Computed values

interstitial Cl in amorphous In-Ga-Zn-O with an In:Ga:Zn atomic ratio of 1:1:2, at a site where it rests at charge -1 as a chloride ion, with Cl bonded to Zn at 2.46 Å, Zn at 2.56 Å, Zn at 2.61 Å, In at 2.72 Å, Fermi level at the conduction band minimum, against ½Cl2
functional: HSE06 hybrid DFT
remark: a learned potential made the glass; not checked against measurements; one site in one model
E_f (q = -1): -0.79 eV

isolated neutral O–Pb diatomic system, lowest electronic state found, relative to the separated-atom limit
functional: scalar-relativistic ωB97M-V
remark: not checked against measurements; lacks spin-orbit coupling, which matters here
two-body interaction energy at 0.9 Å separation: 126.7 eV
two-body interaction energy at 1 Å separation: 79.40 eV
two-body interaction energy at 1.1 Å separation: 48.47 eV
two-body interaction energy at 1.2 Å separation: 27.71 eV
two-body interaction energy at 1.3 Å separation: 14.36 eV
two-body interaction energy at 1.4 Å separation: 5.940 eV